Calculated properties

Within r2SCAN+rVV10, Ga15HfSe40 (space group P1) is found to have a bulk modulus of 20 GPa.
The (110) surface of Pa2Mo (space group I4/mmm) was studied in r2SCAN, where its surface energy equals 1.6 J/m2.
The (001) surface of HoAgTe2 (space group P-42_1m) was studied in HSE06, as a correction to r2SCAN (remark: 4f levels left out), where its electron affinity by HSE06 equals 3.73 eV and its ionisation energy by HSE06 at the most stable face equals 5.18 eV.
VFe15P64 (space group C2) was studied in r2SCAN, where its volume equals 14 Å³/atom.
Within r2SCAN, the (130) surface of V3GaC (space group Cmcm) is found to have a surface energy of 2.2 J/m2.
Within r2SCAN, Al7C3N3 (space group P6_3mc) is found to have a shear modulus of 113 GPa and a Young's modulus of 281 GPa.
CrNb8Mo7O32 (space group Fmmm) was studied in r2SCAN+U, where its density equals 5.79 g/cm³ and its energy above competing phases equals 19 meV/atom.
Within r2SCAN+rVV10, Ga3Tc(NO2)4(NO3)16 (space group I-4) is found to have a volume of 12 Å³/atom.